Computed values

Formula & Space group & Functional & Energy offset between the first and second valence bands [eV] \\
\hline
tetragonal BiCd$_{2}$NaO$_{4}$ & I$\bar{4}$m2 & r²SCAN & 1.12 \\